DFT results

We ran r2SCAN on YGa<sub>4</sub>ScN<sub>6</sub> in #12 and found that its computed VBM–CBM gap is 1.78 eV.
When Sc<sub>3</sub>RuAg<sub>2</sub> in #123 is calculated with PBEsol, the cell volume per atom is 18.1 Å^3/atom.